r²SCAN gives Al$_3$IrY$_{10}$ (space group P6$_3$/mmc) an yttrium 4d occupation number per atom of 2.0, an Y 4d-band center vs. E$_F$ (occupied states) of -1.39 eV, an iridium 5d occupation number per atom of 8.0, an Ir 5d-band center vs. E$_F$ (occupied states) of -3.05 eV, an aluminum 3p occupation number per atom of 2.4 and an Al 3p-band center vs. E$_F$ (occupied states) of -1.84 eV.